Calculated properties

We ran r²SCAN+rVV10 on the added Fe atom (originally bonded to 4 Fe) carrying 2 Cl and 1 CO on Fe(110) slab with an adatom (1.44 nm² slab cell) (remark: a ligand lies nearer to the terrace than to the adatom; a state may be metastable) and found that its QTAIM charge of the Fe atom is 0.87 e, its total ligand charge by Bader partitioning is -2.29 e, its displacement of the Fe atom away from the surface is 0.17 Å, its shortest bond length between the Fe atom and the surface is 2.30 Å and its no. of Fe-surface bonds left is 3.
When a Fe interstitial defect in ordered InAs0.25P0.75 in P-43m (alloy with an ordered atomic arrangement) is calculated with r²SCAN+rVV10, the QTAIM charge of the Fe atom with the defect in the +2 charge state is 0.79 e and the QTAIM charge of the Fe atom with the defect in the +1 charge state is 0.57 e.
We ran r2SCAN on a Fe-on-Zr substitution in O6Pb2TiZr in R3m and found that its QTAIM charge of the Fe atom with the defect in the +1 charge state is 1.94 e, its QTAIM charge of the Fe atom with the defect in the -1 charge state is 1.81 e and its QTAIM charge of the Fe atom with the defect in the -2 charge state is 1.48 e.